Computed values

DFT (r2SCAN) gives LaIr2B2C (I4/mmm) an e-ph resistivity at 300 K (I ∥ ab) of 13.95 μΩ cm, a ρ_ph(300 K) along c of 24.49 μΩ cm, an electron-phonon coupling strength λ of 0.396 and an electron mean free path at 300 K of 8.937 nm.